| Compound | Space group | Case | Method | Remark | Result |
|---|---|---|---|---|---|
| tetragonal ordered RbBr<sub>0.5</sub>I<sub>0.5</sub> | P4/mmm, tetragonal | - | PET-MAD-S 1.6 (machine-learned potential) | - | volume 39.5 Å³ per atom |
| tetragonal Cs<sub>2</sub>LiAlI<sub>6</sub> | P4/mmm, tetragonal | - | GGA-PBE | - | volume 41.8 Å³ per atom |
| tetragonal Sr<sub>2</sub>RuPbO<sub>6</sub> | I4/m, tetragonal | - | GGA-PBEsol | - | volume 13.8 Å³ per atom |
| Ca4PI5 | I4/mmm | on the lattice of Ca4AsI5 | PBE+D3(BJ) | - | mean distance to the nearest neighbour 2.976 Å; mean distance from the P site to its 6 nearest neighbours 2.953 Å |
| monoclinic Cu<sub>2</sub>FeNiO<sub>4</sub> | P2/c, monoclinic | - | PBE+U | - | formation energy -1.17 eV per atom |
| rhombohedral Re<sub>2</sub>Co<sub>4</sub>TlGa | R-3m, rhombohedral | - | PET-OMat-S (machine-learned potential) | not the ground state | formation energy 0.35 eV per atom |
| rhombohedral ordered CdSn<sub>0.5</sub>Ge<sub>0.5</sub>O<sub>3</sub> | R3, rhombohedral | - | B3LYP | - | theoretical band gap 2.57 eV |
| hexagonal AlMoCo<sub>6</sub> | P-6m2, hexagonal | +1.6% biaxial strain parallel to (11-20) | revPBE | - | density of states within about 0.2 eV of the Fermi level 1.142 states/eV per atom; spin polarisation near the Fermi level -66.73 %; largest spin moment on one atom 1.125 μB |